Calculated properties

amorphous form of InGaZnO4, Ga atom (bonded to 4 O; 2.71 Å from the defect) at an O vacancy (charge +2; the missing O was bonded to 1 In and 2 Zn; nearest metals Zn at 2.0 Å, In at 2.2 Å, Zn at 2.4 Å, Ga at 2.7 Å and Ga at 2.7 Å) | HSE06 on r²SCAN geometries (remark: such values missed their lab check; a learned potential made the glass) | ⁷¹Ga quadrupole coupling constant (C_Q): 26.6 MHz
bixbyite dysprosia, Se_O | r²SCAN with HSE06 band edges (remark: an unsure finite-size correction; the carriers may be the host's own; a charge may not be stable; the host's gap may be too narrow; 4f levels left out) | transition level ε(+6/+4) measured from the VBM: 0.49 eV | transition level ε(+6/+4) measured down from the CBM: 4.96 eV
monoclinic gallium(III) oxide, Li_Ga–In_Ga center, charge -1, spin 1/2, on the Ga site with 4 O at a mean 1.84 Å and the Ga site with 6 O at a mean 2.00 Å, about C1 symmetry, nucleus: Ga with 4 O at 1.78 to 1.88 Å, 3.23 Å from the atom with the most spin | DD-PBE0 on HSE06 geometries (remark: the isotropic part lacks core polarization) | isotropic hyperfine parameter a(⁶⁹Ga): -7.05 MHz | anisotropic part (A∥ − a_iso)/2 of the ⁶⁹Ga hyperfine interaction: 0.46 MHz
clean α-quartz SiO2(0001) with its dangling bonds closed by Si-O-Si linkages, reaction SiH(NMe2)3 → SiH(NMe2)2* + NMe2* (dissociative adsorption), 1.44 nm² supercell | r²SCAN+rVV10 | ZPE(TS) − ZPE(adsorbed reactants): 0.01 eV | zero-point correction to ETS − E(separated reactants): 0.01 eV | ΔZPE_ads (pre-reaction state): 0.00 eV
beta-silicon nitride, B_Si, 1 × 10²⁰ cm⁻³ neutral defects, each with 1 unpaired spin | r²SCAN + T-matrix and Boltzmann transport (remark: this method missed its lab check; leaves out scattering by the defect's spin or reorientation; this method makes the pure crystal's conductivity far too high) | mode-averaged phonon-defect scattering rate at 2 THz with only the interatomic force constants (IFCs) perturbed: 0.14 ns⁻¹ | mode-averaged phonon-defect scattering rate at 3 THz with only the interatomic force constants (IFCs) perturbed: 1.1 ns⁻¹ | mode-averaged phonon-defect scattering rate at 4 THz with only the interatomic force constants (IFCs) perturbed: 2.5 ns⁻¹ | mode-averaged phonon-defect scattering rate at 6 THz with only the interatomic force constants (IFCs) perturbed: 54 ns⁻¹ | mode-averaged phonon-defect scattering rate at 8 THz with only the interatomic force constants (IFCs) perturbed: 72 ns⁻¹ | mode-averaged phonon-defect scattering rate at 12 THz with only the interatomic force constants (IFCs) perturbed: 70 ns⁻¹
amorphous In-Ga-Zn oxide (In:Ga:Zn = 3:2:1), O atom (bonded to 1 In, 1 Ga and 1 Zn; 3.77 Å from the defect) at an O vacancy (charge +2; the missing O was bonded to 1 In, 1 Ga and 1 Zn; nearest metals Ga at 2.1 Å, Zn at 2.1 Å, In at 2.2 Å, Ga at 3.1 Å and Ga at 3.3 Å) | DFT (r2SCAN) (remark: such values missed their lab check; a learned potential made the glass) | ¹⁷O QCC (C_Q): 5.15 MHz | EFG tensor asymmetry: 0.77
monoclinic hafnia, Zr_Hf–Zr_Hf center, charge -1, spin 1/2, about C1 symmetry, nucleus: Zr with 7 O at 2.09 to 2.30 Å, part of the defect and with the most spin | DD-PBE0 on HSE06 geometries (remark: not checked against measurements) | ⁹¹Zr quadrupole coupling constant CQ: -18.1 MHz
Pd on Ti's site in amorphous TiSi, mean over sites | PBEsol on r²SCAN geometries (remark: not checked against measurements; a learned potential made the glass; some hops differ from the host atom's; other atoms move most in some hops; sites were chosen for an easy hop of the host's atom) | Ea(vacancy hop) − Ea(Ti self-hop), from barrier difference minus vacancy binding: -0.50 eV
InCl2(H2O)-SbH2 + Br2 reaction in water (In–Sb bond oxidation, cluster model of InSb), microsolvated by 3 additional H2O, c(etchant) = 1 mol/L, oxidation in multiple steps | r²SCAN-D4/SMD//B3LYP-D4 (remark: this method missed its lab check; the vibrations don't confirm a saddle; includes the metal's uptake of water; the metal may hold too few waters) | Gibbs energy at 25 °C of the second transition state, where the indium–antimony bond breaks, referenced to infinitely separated reactants: -161.6 kJ/mol
elementary step CH3CH2OH* → CH2CH2OH* + H* on CO-covered Mo(110) with 10.7 preadsorbed CO per nm², surface cell area 1.12 nm² | RPBE//rev-vdW-DF2 (remark: not checked against measurements) | reaction energy with each species adsorbed separately: 0.89 eV
alpha-Al2O3 (R-3c), Zr on Al's site next to Zr on Al's site, in its lowest form at each charge | DFT (r2SCAN) (remark: the supercell may bias an open shell's anisotropy; not checked against measurements) | formation energy shift per percent of tensile biaxial (001) strain, q = +1, at EF = EV: -593 meV/% | strain derivative of the defect formation energy under uniaxial tension along [100], charge state +1, Fermi level at the VBM: -209 meV/%
TiB2 (titanium diboride) (P6/mmm, hexagonal), Pt_B, chemical potentials bounded by the elemental phases or spontaneous vacancy formation, competing compounds not considered | PBEsol on r²SCAN geometries (remark: not checked against measurements; may not be converged with the cell's size) | defect formation energy of dissolved Pt, Ti-rich chemical potentials, bulk Pt reference: 4.01 eV | defect formation energy of dissolved Pt, B-rich chemical potentials, bulk Pt reference: 5.71 eV
H at an interstitial site of a-InGaSnZnO (In:Ga:Sn:Zn = 2:1:1:2), averaged over sites | HISS (remark: a learned potential made the glass; not checked against measurements; leaves out levels buried in the valence band, so may be too shallow; some of its traps are shallow in r2SCAN, and may ionise in a larger cell) | occupied Kohn–Sham defect level relative to the CBM, q = -1, hydroxyl beside two trapped electrons: -1.20 eV
shorted capacitor of tetragonal (P4mm) PbZr0.5Ti0.5O3 (001) between Ru(0001) electrodes, 11 cation planes thick, ending in (Zr,Ti)O2, ordered alloy, hcp Ru strained to fit the film, abrupt single-domain model | RPBE on r²SCAN+rVV10 geometries (remark: the same calculation in r2SCAN+rVV10 missed its lab check; includes any change in the interface's bonding) | switching-induced shift of the electron injection barrier (P away from minus toward the electrode): 0.27 eV
hydroxylated m-ZrO2(001) slab carrying 7.5 bridging OH groups per square nanometre, reaction O-AlMeCl* + H2O → O-AlCl(OH)* + CH4 (co-reactant's ligand exchange; following O-H* + AlMe2Cl → O-AlMeCl* + CH4; the grafted Al is bonded to two O and one OH of the surface), 1.07 nm² supercell | r²SCAN+rVV10 | length of the newly formed Al–O bond in the product: 1.72 Å
TaSi2 (P6222), dissolved Fe, rich limits set by the pure elements or spontaneous vacancies, ignoring other compounds | DFT (r2SCAN) (remark: this method missed its lab check; this route is in doubt) | equilibrium activation energy for diffusion by the Ta vacancy mechanism, relative to its most stable site (Ta-rich limit): 10.52 eV | equilibrium activation energy Q for diffusion via Ta vacancies in the Si-rich limit, measured from its lowest-energy site: 7.39 eV
regular (non-defect) N atom near the Si4O5N2-on-Si(001) interface, 0.6 Å into the Si from interface 1, total charge +1, reaction: H in a bond of the channel → H on the interface's N | HSE06 + transition-state theory with a kT/h prefactor (remark: one path at one site in one model; not checked against measurements) | common logarithm of the forward rate coefficient in s⁻¹, with zero-point correction, at 125 °C: -3.8 | common logarithm of the forward rate coefficient in s⁻¹, with zero-point correction, at 400 °C: 3.3
isolated (0001)-oriented La2O3 film with 4 cation layers, taken from the hexagonal P-3m1 structure, orientation referred to a 3.9 Å × 3.9 Å × 6.1 Å cell, 2×2 periodic cell, after adsorption of 1 NH3 per 53 Å² on each face | r²SCAN+rVV10 (remark: not checked against measurements) | cation layer 1–2 spacing (surface layer = 1, avg. of both sides): 2.990 Å | cation layer 2–3 spacing (surface layer = 1, avg. of both sides): 3.098 Å
wurtzite AlN (P63mc), C on N's site next to Zn on Al's site, in its lowest form at each charge | hybrid DFT (HSE06) (remark: the spin is unsure; not checked against measurements) | transition level ε(0/-1) measured from the VBM: 1.49 eV | pressure coefficient of the (0/-1) transition level relative to the valence band maximum: 3 meV/GPa | pressure coefficient of the (0/-1) transition level relative to the conduction band, as depth below the CBM: 40 meV/GPa
Al/Ru-terminated RuAl(110) with adsorbed PH3 | rev-vdW-DF2 (remark: some starts fell apart, so it may be short-lived) | ΔE_ZPE upon adsorption: 0.09 eV | net Bader charge of the adsorbate: 0.09 e | work function shift on adsorption at 1 adsorbate per 1.01 nm²: -0.44 eV | highest harmonic vibrational frequency of the adsorbate: 2310 cm-1
otherwise clean Si(001)(2×1), reaction CH3* → CH2* + H* (decomposition of an adsorbed fragment; the group's H moves to a surface Si atom that is bonded to its site, and its C atom bonds to a surface Si atom that is bonded to its site) at neighbouring atoms of two dimers in one row (Si-CH3 and Si-H), 2.36 nm² supercell | HSE06-D3(BJ)//r²SCAN+rVV10 (remark: its k-points omit Γ, so the gap may be too wide) | theoretical thin-slab band gap with surface states for the starting surface: 0.91 eV | energy of the slab's highest occupied state with respect to vacuum prior to reaction: -5.27 eV | E_LUMO − E_vac of the slab before reaction: -4.36 eV | theoretical band gap of the thin slab at the transition state (surface states included): 0.77 eV
bare Ni(111), ordered monolayer of the alcohol C10H5F17O (R-OH → RO* + ½ H2, R = 1H,1H,2H,2H-perfluorodecyl), 2.4 molecules per nm², 1 per cell | rev-vdW-DF2 (remark: this kind of calculation missed its lab check; such changes were mostly too negative) | work function difference (coated minus uncoated): -0.76 eV
Si2N2O film on the Si(001) substrate, N atom (bonded to 1 H at 1.02 Å and 2 Si at 1.75 Å; 4.6 Å from the defect's centre; 4.6 Å into the amorphous Si2N2O from the other interface) at an O vacancy (charge 0; 2.8 Å into the amorphous Si2N2O from the interface) in a stack | PBEsol ΔSCF on HSE06 geometries (remark: atoms' shifts narrowly missed their lab check; one small model of the interface) | N 1s core-level shift (CLS) referenced to the same atom in the defect-free cell: -0.03 eV | initial-state term of ΔEB(N 1s) relative to the same atom in the defect-free model: 0.01 eV | final-state component of the N 1s CLS vs. the same atom in the defect-free cell: -0.04 eV
Cu (copper) (Fm-3m, cubic), Al_Cu–Co_Cu defect pair, supercell of 108 sites, pair distance 2.55 Å, ideal sites 2.53 Å apart, 4 shared host neighbours | DFT (r2SCAN) (remark: a lower filling of the d orbitals may be missing) | local magnetic moment on Al: 0.00 μB | local magnetic moment on Co: 1.81 μB
diffusion of the pair of substitutional Cl and a vacancy on Si sites in bulk tetragonal MoSi2 | RPBE (remark: the same calculation in r2SCAN missed its lab check) | energy barrier for migration: 1.37 eV
amorphous LaAlO3 network, reaction Al-O + H2O → Al-OH + H-O of one molecule with one Al-O bond, one typical scissile bond of 1.73 Å, first coordination shell of the attacked Al: 4 O, of the leaving O: 2 Al, 2 La at 84°, 118° and 131° from the bond | transition-state theory on r²SCAN+rVV10 (remark: not checked against measurements; a learned potential made the glass; other bonds change too; includes the molecule's move from another atom, where it may react more easily; the attacked bond doesn't fully break; no tunnelling or back reaction) | decadic logarithm of the kinetic prefactor in s⁻¹ with the zero-point vibrational term at 25 °C: 13.0 | decadic logarithm of the kinetic prefactor in s⁻¹ with the zero-point vibrational term at 400 °C: 13.1 | decadic logarithm of the kinetic prefactor in s⁻¹ with the zero-point vibrational term at 900 °C: 13.3
cubic yttria (Ia-3, cubic), Zn_Y, Y site type: 6 × O at mean 2.28 Å, spin polarization 1 μB at q = 0 and 0 μB at q = -1 | hybrid DFT (HSE06) (remark: the same atoms are lower as another defect; the carrier changes its orbital on the way; the host also self-traps holes; such barriers missed their lab check, and real ones can be far lower) | Marcus barrier height for hole trapping at the defect with charge -1: 0.00 eV
zinc-blende gallium arsenide (F-43m, cubic), Ir_i, charge +2, spin 1/2, about Cs symmetry, nucleus: As with 1 Ir at 2.44 Å and 3 Ga at 2.48 Å, 2.44 Å from the atom with the most spin | r²SCAN on HSE06 geometries (remark: the isotropic part lacks core polarization; in a test radical the isotropic part was over 25% off the all-electron value) | ⁷⁵As isotropic hyperfine coupling constant a_iso: 129 MHz | ⁷⁵As anisotropic hyperfine constant b (A∥ = a + 2b): 40.9 MHz
amorphous Ga-Zn oxide (Ga:Zn = 1:1), Ga atom (bonded to 4 O; 3.64 Å from the defect) at interstitial H (charge -1; as H on metal; nearest metals Zn at 1.6 Å, Zn at 1.7 Å, Ga at 2.8 Å, Ga at 3.3 Å and Zn at 3.4 Å) | LAK on r²SCAN geometries (remark: such values missed their lab check; a learned potential made the glass; usually not the lowest form at this charge; includes a lasting rearrangement of the glass; the sign means little, as η is near 1) | ⁷¹Ga quadrupole coupling constant (C_Q): -12.7 MHz
rutile tin dioxide, Cr_Sn, neutral defect with 2 unpaired electrons, concentration 1 × 10²⁰ cm⁻³, directionally averaged | r²SCAN + T-matrix and Boltzmann transport (remark: this method missed its lab check; leaves out scattering by the defect's spin or reorientation) | κ_lat at 300 K with the defects modeled as pure mass disorder: 42.3 W m⁻¹ K⁻¹ | LTC at 300 K with the defect modelled solely by changes in interatomic force constants: 41.0 W m⁻¹ K⁻¹
amorphous ternary oxide containing gallium and zinc in a mole ratio of 5 to 1, Ga atom (bonded to 5 O; 3.15 Å from the defect) at interstitial H (charge -1; as H on metal; nearest metals Ga at 1.6 Å, Ga at 1.7 Å, Ga at 2.8 Å, Ga at 3.0 Å and Ga at 3.1 Å) | DFT (r2SCAN) (remark: such values missed their lab check; a learned potential made the glass; usually not the lowest form at this charge; the sign means little, as η is near 1) | ⁷¹Ga quadrupole coupling constant (C_Q): 16.0 MHz | EFG tensor asymmetry: 0.98
h-boron nitride (P63/mmc, hexagonal), V_N–B_N center, at the measured lattice, charge 0, spin 1/2, about Cs symmetry, nucleus: B with 3 B at 1.58 to 1.63 Å, part of the defect and with the most spin | hybrid DFT (HSE06) | ¹¹B quadrupolar coupling constant CQ: 4.60 MHz | asymmetry parameter of the electric-field-gradient (EFG) tensor: 0.36 | atomic spin population (Voronoi partitioning): 0.386 electrons | s-orbital spin population in the atom's PAW sphere: 0.007 electrons | p contribution to the site's PAW-sphere spin magnetisation: 0.171 electrons